Calculated properties

monoclinic HfO2 in P21/c, Sc on Hf's site next to W on Hf's site, charge +2, spin 1/2, about C1 symmetry, nucleus: Hf with 7 O at 2.04 to 2.25 Å, 2.25 Å from the atom with the most spin
functional: DD-PBE0 on HSE06 geometries
∫(ρ↑ − ρ↓) dV over the atom's Voronoi cell: -0.011 electrons